Calculated properties

[RPA@r²SCAN] BeZnSe₂ in #115: mixing energy relative to ZnSe and BeSe in the F4̄3m structure = 33.12 meV/atom